{"formula": "AlCu2Ca", "sg": "P6_3/mmc", "xc": "r2SCAN+D3(BJ)-ATM", "density of states within about 0.2 eV of the Fermi level [states/eV per atom]": 0.404}